Computed values

formula	space group	theory	remark	result
Ni$_{11}$CuSn$_2$Te$_4$	P4mm, No. 99	r2SCAN	the magnetic order is undecided	max. atomic moment 0.21 μB; saturation magnetic polarisation J$_s$ 0.04 T; Fermi-level spin polarization magnitude 0.00 %; ferromagnetic stabilization energy relative to the lowest competing magnetic order 0.0 meV per magnetic atom
Cr$_4$O$_5$F$_2$	P1, No. 1	r2SCAN+U+rVV10	-	max. atomic moment 2.40 μB; saturation magnetic polarisation J$_s$ 0.00 T; ferromagnetic stabilization energy relative to the lowest competing magnetic order -38 meV per magnetic atom